We ran r2SCAN+rVV10 on Cs2Hg3Ge2S8 in P-1 and found that its single-crystal elastic constant C11 is 51.2 GPa, its single-crystal elastic constant C12 is 15.3 GPa, its single-crystal elastic constant C13 is 13.7 GPa, its single-crystal elastic constant C22 is 32.3 GPa, its single-crystal elastic constant C23 is 10.4 GPa and its single-crystal elastic constant C33 is 31.0 GPa.

When Cu3Mn(SeO3)4 in P-1, No. 2 is calculated with r2SCAN+U, the single-crystal elastic constant C45 is -1.5 GPa, the single-crystal elastic constant C46 is 0.9 GPa and the single-crystal elastic constant C56 is 2.7 GPa.

When K2NaInP2 in Ibam is calculated with r2SCAN+rVV10, the single-crystal elastic constant C44 is 11.1 GPa, the single-crystal elastic constant C55 is 24.8 GPa and the single-crystal elastic constant C66 is 13.8 GPa.

We ran r2SCAN meta-GGA on Y2ScCu3 in P4/mmm, No. 123 and found that its single-crystal elastic constant C11 is 130 GPa, its single-crystal elastic constant C12 is 55.2 GPa, its single-crystal elastic constant C13 is 55.4 GPa, its single-crystal elastic constant C33 is 135 GPa, its single-crystal elastic constant C44 is 38.4 GPa and its single-crystal elastic constant C66 is 42.2 GPa.

We ran r2SCAN meta-GGA on NaCaBe2(BO3)2F in Cc, No. 9 and found that its single-crystal elastic constant C11 is 207 GPa, its single-crystal elastic constant C12 is 38.3 GPa, its single-crystal elastic constant C13 is 28.8 GPa, its single-crystal elastic constant C22 is 215 GPa, its single-crystal elastic constant C23 is 29.4 GPa and its single-crystal elastic constant C33 is 130 GPa.

When SrPtIn4 in Cmcm, No. 63 is calculated with r2SCAN meta-GGA, the single-crystal elastic constant C44 is 27.2 GPa, the single-crystal elastic constant C55 is 45.9 GPa and the single-crystal elastic constant C66 is 28.1 GPa.

We ran r2SCAN+rVV10 on AlCrS3 in Cmc21, No. 36 and found that its single-crystal elastic constant C11 is 142 GPa, its single-crystal elastic constant C12 is 18.9 GPa, its single-crystal elastic constant C13 is 43.1 GPa, its single-crystal elastic constant C22 is 45.5 GPa, its single-crystal elastic constant C23 is 13.3 GPa and its single-crystal elastic constant C33 is 160 GPa.

We ran r2SCAN+rVV10 on C8H8Br2N2O3 in Cc, No. 9 and found that its single-crystal elastic constant C46 is 1.3 GPa.